PBE predicts that ZrTi2W2 (I4/mmm, tetragonal) has a K_0 of 144 GPa.

PBE predicts that CaAuZn (Pnma, orthorhombic) has a K_0 of 59 GPa.